Calculated properties

Formula  System  Functional  Remark  Si self-interstitial migration energy along [1-10] [eV]  Si self-interstitial migration energy along [11-4] [eV]
Si self-diffusion along the Σ9 (221)[1-10] symmetric tilt grain boundary in diamond-cubic Si  charge state 0  DD-PBE0  not checked against measurements; a lower path may exist  0.48  1.25